DFT results

SevenNet-l3i5 (machine-learned potential) gives PdAuP2 (P-3m1) (at 2 GPa) a volume of 16.9 Å³/atom.
DFT-PBEsol gives RuAgF6 (R-3) (+2.4% uniaxial strain along [0001]) a magnetic moment of 0.38 μB/atom.
r2SCAN+D3(BJ) gives C3H20Cl2N2O5Pt (P-1) (at 1.5 GPa) (remark: without LO-TO splitting) a highest zone-center phonon of 3776 cm-1.
DFT-r2SCAN predicts that La2ZnPtO6 (R-3) has a formation energy of -2.49 eV/atom.